We ran r2SCAN+rVV10 on a surface Ru atom (bonded to 3 H and 9 Ru, and to S of the adsorbate; 0.1 Å above the adsorbate-free surface's top heavy atom; one of 3 alike) beside adsorbed atomic S on H-covered Ru(0001) (θ = 1 ML, fcc sites) (adsorbate coverage of 0.99 per nm²) and found that its smallest bond length d(Ru–H) is 1.82 Å, its largest bond length d(Ru–H) is 1.91 Å, its min. Ru-Ru bond distance is 2.69 Å, its upper end of the Ru–Ru bond-length range is 2.75 Å and its Ru–S bond length to the adsorbate is 2.30 Å.